## amorphous InGaZnO4 of low density (5.24 g/cm³), In atom (neighbours O at 2.13, 2.18, 2.18, 2.23, 2.25 and 2.31 Å; nearest metal Zn at 3.17 Å; 3.55 Å from the defect) at interstitial H (charge 0; as H on metal; nearest metals Zn at 1.8 Å, In at 2.4 Å, Zn at 2.6 Å, In at 2.7 Å and Zn at 2.8 Å)
r2SCAN results
remark: a learned potential made the glass; the structure isn't a minimum in HSE06; this form is never the stable one in HSE06
s-projected atomic spin population (PAW sphere): -0.001 electrons
p contribution to the atom's net spin in its projector augmented-wave (PAW) sphere: -0.001 electrons
spin-up minus spin-down d occupation in the atom's PAW sphere: 0.000 electrons